| Formula | Case | Method | Remark | Result |
|---|---|---|---|---|
| adsorbate-free Ir (111) facet | C atom (bonded to 3 H and N; one of 8 alike) of intact adsorbed Ti(NMe2)4, coverage 0.98 per nm² | RPBE ΔSCF on r2SCAN+rVV10 geometries | not checked against measurements | ΔEB(C 1s) vs. gas-phase Ti[N(CH3)2]4 (C bonded to 3 H and N) after adding Φ of the adsorbate-free surface to the Fermi-referenced EB -0.25 eV |
| Si(100)-p(2×2) (clean, buckled dimers) | C atom (bonded to 3 H and Si; one of 2 alike) of intact adsorbed SiMe2Cl2, coverage 0.85 per nm² | HSE06 ΔSCF on r2SCAN+rVV10 geometries | not checked against measurements; at best metastable, as a reacted form is lower | core-level C 1s binding-energy shift (relative to C bonded to 3 H and Si in gaseous SiMe2Cl2) -0.66 eV |